Calculated properties

| formula | symmetry | system | theory | remark | result |
|---|---|---|---|---|---|
| CaAu2In2 | - | (100) slab, ca. 9 Å thick, in the ordered crystal's own setting, outermost In sites occupied by Sn | HSE12 | - | calculated Eg 0.0 eV |
| BiSF | #156 | two-dimensional crystal, thickness of 3 layers | rev-vdW-DF2 | doubtful | ionization potential 7.2 eV |
| MgCdTe2(11-20) slab | #160 | 9.2 Å thick layer | DFT-r2SCAN | - | CBM depth below vacuum 3.4 eV |
| Nb2Fe3Co | #166 | - | HISS | doubtful: the cell isn't fully relaxed | D(E) averaged from about 0.4 eV below to about 0.4 eV above EF 0.469 states/eV per atom; electron spin polarization in an energy window around EF 38.35 %; largest atomic spin magnetic moment 3.370 μ_B |
| CaGa4O7 | #15 | point defect Pd_Ga (site 1 of 2), 12.5% Pd doping | DFT (LDA) | doubtful | calculated width of the largest electronic gap close to EF 0.859 eV |
| Zr4TaS10 | C2/m | sheet, 2 layers | DFT (LDA) | - | D(E) averaged from about 0.2 eV below to about 0.2 eV above EF 0.296 states/eV per atom |
| Mn2Fe3Pt2Ni3 | P4mm | Au substituting for Ni (site 2 of 3), 8.33% Au | DFT-r2SCAN | not the ground state | D(E) averaged from about 0.4 eV below to about 0.4 eV above EF 0.673 states/eV per atom; electron spin polarization in an energy window around EF -54.42 %; net spin magnetic moment per cell 79.71 μ_B; largest atomic spin magnetic moment 4.065 μ_B |
| NbSn2PtS8 | #10 | two-dimensional crystal, 1-layer | r²SCAN+D3(BJ) | doubtful | D(E) averaged from about 0.2 eV below to about 0.2 eV above EF 0.290 states/eV per atom |
| K2LiAlP2 | #72 | point defect Cd_Li, substitution level 1/4 | DFT-r2SCAN | - | cell length a 6.261 angstrom; lattice constant b 14.74 angstrom; cell length c 6.142 angstrom; ⟨d⟩ from the doped site to its 4 NNs 2.718 angstrom; ΔV/V (per-atom volumes) 2.714 % |
| BaSrMg10Ni4 | #12 | - | DFT-PBEsol | - | D(E) averaged from about 0.4 eV below to about 0.4 eV above EF 0.576 states/eV per atom; energy relative to the composition-weighted average of BaMg5Ni2 and SrMg5Ni2 in their Immm forms 0.758 meV/atom |
| Al6N2P3As | #8 | point defect P_N^× (site 2 of 2), 36-site supercell | DFT-r2SCAN | - | mean radial displacement of the defect's first coordination shell (positive outward) 0.329 angstrom; greatest distance moved by any host atom 0.354 angstrom |
| CaMnF6 | #12 | - | DFT-PBEsol | - | V/N 15 Å3/atom |
| CuHgO2 | #12 | - | DFT-HSE06 | doubtful | calculated Eg 1.6 eV |
| CuAl2-type Ta2Ni | I4/mcm | (100) surface, 9.2 Å film | DFT-PBEsol | - | surface energy σ 3.1 J m⁻² |
| BaPtGe3 | I4mm | (100) surface, 4.6 Å film | r²SCAN+SOC | - | D(E) averaged from about 0.2 eV below to about 0.2 eV above EF 0.630 states/eV per atom |
| PdTeI | P42/mmc | Se substituting for Te, 1 in 8 | DFT-HSE06 | doubtful: the cells may differ in a second way, such as a distortion that only some of them made, so their differences needn't come from the stated change | D(E) averaged from about 0.4 eV below to about 0.4 eV above EF 0.168 states/eV per atom |
| CsRbPdH2 | #63 | - | N12 | - | calculated Eg 1.2 eV |
| BaSrBiSbO6 | #146 | point defect Vac_O^× (4-fold site), 30-site supercell | DFT-r2SCAN | - | greatest distance moved by any host atom 0.466 angstrom |
| Ir3Zn(11-20) slab | #187 | 6.8 Å thick layer | DFT (LDA) | - | D(E) averaged from about 0.2 eV below to about 0.2 eV above EF 1.354 states/eV per atom |
| Au4Ag4Sn(110) slab | #139 | 6.3 Å thick layer | PET-OMat-S (machine-learned potential) | - | surface energy σ 0.9 J m⁻² |
| Sc2PSb | #12 | - | WC | - | D(E) averaged from about 0.4 eV below to about 0.4 eV above EF 0.276 states/eV per atom |
| CdZn2S2Se | P63mc | - | DFT-r2SCAN | - | calculated width of the largest electronic gap close to EF 1.878 eV; calculated energy gap between occupied and unoccupied states 1.878 eV |
| La3Ag2Zn | P4/mmm | - | DFT-HSE06 | doubtful: it includes the strain energy of another functional's geometry | formation energy from the elements -0.3 eV/atom |
| ZrMoO4 | I41/amd | - | DFT-PBEsol | - | conduction-band effective mass 0.82 m_0 |
| Cd7S2Te5 | #160 | point defect Vac_Te^× (site 4 of 5), vs. pure elements, 42 atoms/cell | MACE-MPA-0 (machine-learned potential) | - | formation enthalpy 2.4 eV |
| Ti4CoGe3(101) slab | #140 | 4.4 Å thick layer | SevenNet-0 (machine-learned potential) | - | surface energy σ 1.6 J m⁻² |
| Sc9Ga3O2 | P-3m1 | Pb substituting for Ga (site 2 of 2), 1 in 6 | r²SCAN+SOC | - | ΔE_sub 0.4 eV |
| HfMoCr4 | #216 | point defect Vac_Cr^×, 24-site supercell | DFT-HSE06 | - | D(E) averaged from about 0.4 eV below to about 0.4 eV above EF 0.532 states/eV per atom |
| cubic Ti2C | - | point defect C_i^×, 24-site supercell | AM05 | - | D(E) averaged from about 0.4 eV below to about 0.4 eV above EF 0.534 states/eV per atom |
| Fr2ScAgCl6 | Fm-3m | (110) surface, 11.0 Å film | HISS+SOC | - | calculated min. direct gap 5.260 eV |
| Sr2La4Sn3O2 | I4/mmm | neutral Sr-on-La antisite, 33-atom cell | GAM | - | calculated energy gap between occupied and unoccupied states 0.000 eV |
| BaCu2Al | R-3m | (10-10) surface, 6.2 Å film | DFT-PBEsol | - | workfunction 3.1 eV |